Simulation summary

1. AlMg2Rh2 (space group I4/mmm), (001) surface: RPBE (remark: on (001), nearest to Mg and Rh) RPBE energy of H2 fragments coadsorbed on neighboring sites 0.21 eV
2. P2Pr3Pt (space group Cmcm), (010) surface: RPBE (remark: on the Pr side of (010), nearest to Pt) RPBE energy of H2 fragments coadsorbed on neighboring sites -0.61 eV